With LAK on r2SCAN geometries, we obtain for an O atom (bonded to 3 In and 1 Zn; 3.03 Å from the defect) at interstitial H (charge +1; as a hydroxyl; nearest metals Zn at 2.4 Å, In at 2.5 Å, Zn at 2.6 Å, In at 2.7 Å and Zn at 2.7 Å) in amorphous In-Zn-O with In:Zn = 1:1 (remark: such values missed their lab check; a learned potential made the glass; includes a lasting rearrangement of the glass; the sign means little, as η is near 1) a C_Q (e²qQ/h) of ¹⁷O of 2.73 MHz.
With r2SCAN+rVV10//rev-vdW-DF2, we obtain for the reaction CH3C(CH)NCHC* → CH3C(CH)N* + CHC* on Si-terminated CoSi2(111) (remark: the same calculation in rev-vdW-DF2 missed its lab check) a barrier height from the adsorbed reactant to the transition state of 1.47 eV.